Computed values

DD-PBE0 on HSE06 geometries gives Sn on Al's site in wurtzite AlN in P63mc (charge 0, spin 1/2, about Cs symmetry, nucleus: Al with 4 N at 1.89 to 1.90 Å, 5.24 Å from the atom with the most spin, mean of 2 alike) (remark: this charge is never the stable one; the isotropic part lacks core polarization) an isotropic ²⁷Al hyperfine coupling a of 10.7 MHz and an axial ²⁷Al hyperfine coupling b (A∥ = a + 2b) of 0.47 MHz.

HSE06 predicts that interstitial Cu in α-Al2O3 in R-3c (net spin 1 μB at charge +2 and 0 μB at charge +1) (remark: such values missed their lab check) has a relaxation energy (charge +2, from the geometry of charge +1) of 1.46 eV, a Huang Rhys factor (charge +2, from the geometry of charge +1) of 19, an effective phonon energy (charge +2, along the +2/+1 configuration coordinate) of 70 meV, a relaxation energy (charge +1, from the geometry of charge +2) of 1.51 eV, a Huang Rhys factor (charge +1, from the geometry of charge +2) of 20 and an effective phonon energy (charge +1, along the +2/+1 configuration coordinate) of 69 meV.

PBEsol on r²SCAN geometries gives solute Pd atoms in tetragonal Ti2N (dititanium nitride) in P4_2/mnm (rich limits set by the pure elements or spontaneous vacancies, ignoring other compounds) (remark: the same calculation in r2SCAN missed its lab check) an equilibrium activation energy of diffusion by Ti vacancies, from its most stable site (Ti-rich) of 5.86 eV and an equilibrium activation energy of diffusion by Ti vacancies, from its most stable site (N-rich) of 3.65 eV.

r²SCAN+rVV10//rev-vdW-DF2 gives CH3CCH3* → CH3CCH2* + H*, Al/Cu-terminated η2-CuAl(001), axes b < c < a (remark: the same calculation in rev-vdW-DF2 missed its lab check) an activation barrier from the adsorbed reactant of 1.06 eV.

HSE06 on r²SCAN+rVV10 geometries gives Ca-W co-doped m-HfO2 (P21/c), 3.12 cat% Ca and 3.12 cat% W (stress-free, one quasi-random Hf30CaWO64 cell) (remark: not checked against measurements) an energy relative to the polar Pca21 phase of -61.9 meV per formula unit.

optB88-vdW//rev-vdW-DF2 predicts that the reaction IrCl3* → IrCl2* + Cl* on Ir(111) precovered with 7.8 CO per nm² (1.03 nm² cell) (remark: the same calculation in rev-vdW-DF2 missed its lab check on clean surfaces' barriers; the layer rearranges into a higher form than its reference, and a lower one may exist) has an activation barrier from the adsorbed reactant of 0.51 eV, an energy of the transition state relative to the gas-phase reactant of -2.78 eV and an energy of the transition state less that on the clean surface, both relative to the gas of 1.43 eV.

transition-state theory on PBEsol with r²SCAN+rVV10's prefactor predicts that Ni_1 on clean InP(110) (remark: the same calculation in r2SCAN+rVV10 missed its lab check on barriers; the adatom is metastable, as it's lower once it enters or rearranges the surface; it lies within the top layers, so is no ordinary adatom) has a rate per path of hopping in the easiest direction (25 °C) of 1500 s⁻¹, a rate per path of hopping in the easiest direction (100 °C) of 120000 s⁻¹, a rate per path of hopping in the easiest direction (250 °C) of 1.7e+07 s⁻¹ and a rate per path of hopping in the easiest direction (400 °C) of 2.8e+08 s⁻¹.

HSE06-D3(BJ)//r²SCAN+rVV10 with a CCSD(T) cluster correction predicts that the reaction NH2* + H2O2 → OOH* + NH3 (surface group's replacement) on NH2/NH-terminated β-Si3N4(0001) (6.0 and 6.0 nm⁻², respectively) (1.50 nm² cell) (remark: not checked against measurements) has an adsorption energy before reaction (negative if bound) of -0.61 eV, a reaction energy (from the separated reactants to the separated products) of -0.37 eV, a reaction energy (from the separated reactants to the adsorbed products, before desorption) of -0.67 eV and a desorption energy of the gaseous product of 0.30 eV.

r2SCAN gives an O atom (bonded to 3 In and 1 Zn; 3.83 Å from the defect) at interstitial H (charge +1; as a hydroxyl; nearest metals Zn at 2.4 Å, Zn at 2.5 Å, Zn at 2.5 Å, In at 2.6 Å and In at 2.7 Å) in amorphous In-Ga-Zn-O (In:Ga:Zn = 5:1:3) (remark: not checked against measurements; a learned potential made the glass; the structure isn't a minimum in HSE06; includes a lasting rearrangement of the glass; without the cell's charged background, about 0.2 eV higher per unit of positive charge; with the core hole its sign may differ) an initial-state O 1s binding-energy shift (relative to its element's mean in the defect-free film) of 0.47 eV and an initial-state O 1s binding-energy shift (relative to the same atom without the defect) of 0.11 eV.

PBEsol gives polar orthorhombic (Pca21) ZrO2 with Sc on 6.25% of the cation sites and H on 3.12% of the anion sites (stress-free, one quasi-random Zr30Sc2O62H2 cell, single domain, axis 1 the long one and 3 along the polarization as counted from fluorite) (remark: not checked against measurements) a piezoelectric constant e33 of -1.39 C/m², a piezoelectric constant e31 of -1.42 C/m², a piezoelectric constant e32 of -1.69 C/m², a piezoelectric constant e15 of -0.24 C/m² and a piezoelectric constant e24 of 0.68 C/m².

HSE06 on r²SCAN geometries gives a Zn atom (bonded to 4 O; 3.74 Å from the defect) at an O vacancy holding one H (charge -1; as H on metal; the missing O was bonded to 1 In, 1 Ga and 2 Zn; nearest metals Ga at 1.9 Å, Zn at 2.1 Å, In at 2.4 Å, Zn at 2.6 Å and In at 3.3 Å) in amorphous In-Ga-Zn-O (In:Ga:Zn = 1:1:4) (remark: such values missed their lab check; a learned potential made the glass; it may ionize in a larger cell; metals trap two of the electrons, and in HSE06 such forms are almost never as stable as charge +1) a quadrupole coupling C_Q of ⁶⁷Zn of 16.2 MHz.

r2SCAN predicts that an H atom (neighbours Zn at 1.54 Å (which has 3 O); nearest O at 2.96 and 2.96 Å) at an O vacancy with one H 2.2 Å away (charge -1; as H on metal; the missing O was bonded to 1 In and 3 Zn; the metals nearest to the vacant site are Zn at 1.5 Å, In at 1.9 Å, Zn at 2.4 Å, Zn at 2.5 Å and Zn at 3.7 Å) in amorphous In-Ga-Zn-O (In:Ga:Zn = 2:1:2) (remark: such values missed their lab check, which had only other elements; a learned potential made the glass; metals trap two of the electrons, and in HSE06 such forms are almost never as stable as charge +1) has a quadrupole coupling C_Q of ²H of 0.070 MHz and a field-gradient asymmetry η of 0.01.

PBEsol predicts that the band of the O-H stretch of hydrogen-bonded OH bonded to two Hf (3 modes per cell) at the reacting site before the step N-H* + HfCl4 → N-HfCl3* + HCl on monoclinic HfO2(001) surface after amination, with 3.8 bridging NH2 per nm² and 3.8 bridging OH per nm² (1.1 nm² cell) (remark: such values missed their lab check in r2SCAN+rVV10) has a harmonic wavenumber (intensity-weighted mean) of 2796 cm-1.

r²SCAN on r²SCAN+rVV10 geometries gives one H2O molecule in amorphous Si30B8O72 (borosilicate glass, 4 B : 15 Si) (at one cell's bottleneck, in a ring of 6 Si, 4 B and 10 O atoms, centred 1.55 Å from the nearest atom of the undisturbed glass, closest contact H to O 1.86 Å) (remark: not checked against measurements; the glass is a bond-switching model; a lower path may be missing) a barrier to permeation (highest point of the easiest path through the glass, relative to the free gas) of 0.31 eV and a barrier to diffusion (highest point of the easiest path through the glass, relative to the lowest site) of 0.95 eV.

r2SCAN gives a Zn atom (bonded to 4 O; 2.06 Å from the defect) at an O vacancy holding two H (charge +2; as one H on metal and a hydroxyl; the missing O was bonded to 1 Ga and 3 Zn; nearest metals Ga at 1.6 Å, Zn at 2.1 Å, Zn at 2.1 Å, Zn at 2.6 Å and In at 3.4 Å) in amorphous In-Ga-Zn oxide (In:Ga:Zn = 1:3:6) (remark: not checked against measurements; a learned potential made the glass; without the cell's charged background, about 0.2 eV higher per unit of positive charge; with the core hole its sign may differ) an initial-state Zn 1s binding-energy shift (relative to its element's mean in the defect-free film) of 0.46 eV and an initial-state Zn 1s binding-energy shift (relative to the same atom without the defect) of 0.23 eV.

r²SCAN+rVV10 predicts that Os/θ-TaN(0001) (single adatom, clean Ta-terminated surface) (remark: this method missed its lab check on barriers; the program warned about an electronic state; the slab's magnetism may be an artefact) has a hopping diffusion barrier in the easiest direction of 0.469 eV.

PBEsol predicts that atomic site-swapping disorder in tetragonal MoSi2 (molybdenum disilicide) in I4/mmm (long-range order parameter 0.90, where 1 is ordered and 0 random, begun with parallel moments) (remark: relaxed without spin) has a rough share of the projected density of states at the Fermi level (on Mo) of 78 % and a rough share of the projected density of states at the Fermi level (on Si) of 22 %.

HSE06 predicts that Ga-site W near the a-Al2O3/a-InGa3Zn2O8 interface (0.6 Å into the amorphous InGa3Zn2O8 from interface 1, at a site bonded to 4 O) (remark: one site in one model; this method missed its lab check) has an isotropic W-183 hyperfine coupling of the atom with the most spin (charge state +2) of 604.7 MHz.

r2SCAN gives an O atom (bonded to 4 In; to 3 In without the defect; 2.20 Å from the defect) at an O vacancy with one H 4.1 Å away (charge +1; as H on metal; the missing O was bonded to 4 In; the metals nearest to the vacant site are In at 2.2 Å, In at 2.3 Å, In at 2.5 Å, In at 2.7 Å and Zn at 2.9 Å) in amorphous In-Zn oxide (In:Zn = 5:1) (remark: such values missed their lab check; a learned potential made the glass; the sign means little, as η is near 1) a quadrupole coupling C_Q of ¹⁷O of -0.66 MHz and a field-gradient asymmetry η of 0.94.

r²SCAN+rVV10 gives one V atom on an unsupported 1H-MoS2 monolayer in which a single Mo is replaced with Re (at its deepest site) (remark: a lower state that displaces an atom of the sheet isn't counted) a Hirshfeld moment of V of 0.00 μB and a net spin moment of 0.0 μB.

ωB97M-V without VV10//ωB97X-D3(BJ) predicts that gaseous Ti(OtBu)4 (name: tetrakis(tert-butoxo)titanium) (remark: not checked against measurements) has a mean static electronic polarizability of 37.7 Å³.

HSE06 (relaxed in HSE06) gives chlorine incorporated in place of oxygen in an amorphous oxide of In, Ga and Zn in the atomic ratio 1:2:1 (mean over sites) (remark: a learned potential made the glass; not checked against measurements; the sites that gave a value needn't be typical) a Fermi level, counted upwards from the conduction band minimum, at which the ion takes two electrons and parts into a neutral O vacancy and a distant ion (charge +1) of 0.42 eV.

LAK on r²SCAN geometries gives an O atom (bonded to 4 Zn; 2.59 Å from the defect) at an O vacancy holding two H (charge 0; as two H on metals; the missing O was bonded to 4 Zn; nearest metals Zn at 1.6 Å, Zn at 2.1 Å, Zn at 2.1 Å, Zn at 2.7 Å and Zn at 3.5 Å) in amorphous oxide of Ga and Zn in the atomic ratio 1:5 (remark: such values missed their lab check; a learned potential made the glass; includes a lasting rearrangement of the glass) a quadrupole coupling C_Q of ¹⁷O of -1.68 MHz.

PBEsol gives S randomly substituted for W in cubic W (tungsten) in Im-3m (12.0 per 100 lattice sites) (remark: not fully relaxed) a root-mean-square displacement of the atoms from their lattice sites of 0.20 Å and a largest principal strain against the perfect crystal at equal volume (in any cell, uncertain by up to 2 points) of 1.5 %.

PBE0-D3(BJ)/SMD//B3LYP-D4 with 12 explicit outer waters gives the single-electron reduction of the [WOF4(H2O)]⁻ anion to the [WF4(OH)2]²⁻ dianion in aqueous solution (remark: the method's mean absolute error on like measurements is 0.19 V) a standard reduction potential vs SHE of -1.09 V.

PBEsol on HSE06 geometries gives Ta on Zr's site next to a vacancy of O in monoclinic ZrO2 in P21/c (charge 0, spin 1/2, on the O site with 4 Zr at a mean 2.21 Å, about C1 symmetry, nucleus: Zr with 7 O at 2.04 to 2.27 Å, 3.58 Å from the atom with the most spin) a net spin on the atom (in its Voronoi cell) of 0.008 electrons.

PBEsol on r²SCAN+rVV10 geometries predicts that a short-circuited SrRuO3/PbTiO3/SrRuO3 (001) capacitor with a tetragonal P4mm film and RuO2-terminated electrodes (17 cation planes thick, ending in PbO, cubic perovskite SrRuO3 strained to fit the film, abrupt single-domain model, with Ca in place of all the outermost cations at its top interface, polarized away from the top interface) (remark: not checked against measurements; sensitive to spin; a band edge is near the Fermi level in r2SCAN+rVV10, so carriers may spill into the film) has an out-of-plane electric field in the film (negative if it opposes the polarization) of -3.9 MV/cm.

HSE06 gives a Be_Ga-Ca_Ga pair in beta-gallium oxide (charge -1, spin 1/2, on the Ga site with 4 O at a mean 1.84 Å and the Ga site with 6 O at a mean 2.00 Å, about C1 symmetry, nucleus: O with 1 Be at 1.63 Å and 2 Ga at 1.84 to 1.93 Å, 2.41 Å from the atom with the most spin) a net p spin on the atom (in its PAW sphere) of 0.091 electrons.

PBEsol ΔSCF on r²SCAN+rVV10 geometries gives a C atom (bonded to 2 H and 2 C) of intact adsorbed (3-aminopropyl)triethoxysilane on clean Cu(111) surface (coverage 0.67 per nm²) (remark: not checked against measurements) a core-level C 1s binding-energy shift (relative to C bonded to 2 H and 2 C in gaseous APTES, after adding the adsorbate-free surface's work function) of -0.47 eV.

r²SCAN-D4/SMD//B3LYP-D4 gives the aqueous cleavage of the Si-Si bond of SiH(OH)-SiH2 in the ring SiH(OH)(SiH2)5 (a cluster model of amorphous silicon) by HF (3 further explicit waters, etchant at 1 mol/L, associative path) (remark: this method missed its lab check) a Gibbs energy of the reactant complex relative to the separated reactants (25 °C) of 14.0 kJ/mol, a Gibbs energy of the first transition state relative to the separated reactants (Si-F forms and 2 H transfers, 25 °C) of 49.6 kJ/mol, a Gibbs energy of the first intermediate relative to the separated reactants (adduct, 25 °C) of 47.7 kJ/mol, a Gibbs energy of the second transition state relative to the separated reactants (Si-Si breaks, 25 °C) of 78.6 kJ/mol, a Gibbs energy of the second intermediate relative to the separated reactants (with the bond broken and a new group on the center, 25 °C) of 57.4 kJ/mol and a Gibbs energy of the third transition state relative to the separated reactants (2 H transfers, 25 °C) of 51.2 kJ/mol.

r²SCAN-D4/SMD//B3LYP-D4 gives cleavage of Hf-O in Hf(OH)3-OAl(OH)2(H2O) (cluster model for doped/mixed HfO2) by H3PO4, in water (3 further explicit waters, etchant at 1 mol/L, a path on which the metal first binds the new group) (remark: this method missed its lab check; the change with temperature is unreliable; the metal has fewer neighbors than in many solids, so may react far more easily than its film; the metal may hold too few waters; ωB97M-V's barriers on metals are below measured ones; forms with a further bridge, which can be much lower, were left out) a log10 of the Eyring rate per bond in s⁻¹ (80 °C, 1 mol/L of etchant) of 7.7 and a log10 of the Eyring rate per bond in s⁻¹ (160 °C, 1 mol/L of etchant) of 8.5.

ωB97M-V/C-PCM//B3LYP-D4 predicts that B-O bond cleavage in B(OH)F-OSi(OH)3 (a borosilicate glass cluster model) by H3PO4 with H3O⁺ in aqueous solution (3 further explicit waters, etchant at 1 mol/L, its parts already together, an alternative to the lowest path found, associative path) (remark: this method missed its lab check) has a Gibbs energy barrier at 25 °C (largest rise from the reactants or any minimum reached first) of 64.4 kJ/mol.